Computed values

CdAlSbS in Pca21
functional: r2SCAN+rVV10
theoretical band gap: 1.57 eV

V<sub>5</sub>GeSi<sub>2</sub>(131) surface in Fmmm, #69
functional: r²SCAN
surface formation energy: 2.40 J/m²

Sc<sub>2</sub>Mg<sub>4</sub>Co in I4/mmm, #139
functional: r²SCAN
shear modulus G: 34 GPa
E: 84 GPa

TbPO<sub>4</sub> in I4<sub>1</sub>/amd, #141
functional: HSE
remark: 4f levels left out
theoretical minimum vertical gap between the valence and conduction bands: 7.98 eV
theoretical SOC-corrected band gap: 7.86 eV

ZnPdF<sub>6</sub> in R-3, #148
functional: HSE
theoretical minimum vertical gap between the valence and conduction bands: 3.92 eV
theoretical SOC-corrected band gap: 3.93 eV

ZrTi2Co in Cmcm
functional: RPBE
C adsorption energy (RPBE): 0.18 eV

Ca2AlO3I in P4/nmm
functional: r²SCAN
shear modulus G: 29 GPa
E: 71 GPa

BaAg<sub>2</sub>Sn<sub>2</sub>(103) surface in I4/mmm, #139
functional: r²SCAN
remark: on (103), next to Ag, Ba and Sn
r2SCAN N<sub>2</sub>* dissociation barrier: 3.61 eV
ΔE‡_diss from N<sub>2</sub>(g) (r²SCAN): 3.44 eV
dissociative chemisorption energy of N<sub>2</sub> with fragments on neighbouring sites at the r²SCAN level: 2.70 eV
r²SCAN transition state energy for dissociative chemisorption of N<sub>2</sub>: 3.438 eV